{"compound": "Ni₃PdIn₄", "space_group": "Im-3m, cubic", "method": "SCAN", "remark": "doubtful: it includes the strain energy of another functional's geometry", "energy of mixing from PdIn and NiIn in the Pm-3m structure [meV/atom]": 26.86}